Calculated properties

* cesium lead bromide (CsPbBr3) [No. 127], uniaxial strain ∥ [001]: -2%: TASK theoretical minimum direct energy gap 3.210 eV
* gold gallium selenide (AuGaSe2) [No. 166]: B1WC theoretical minimum direct energy gap 1.241 eV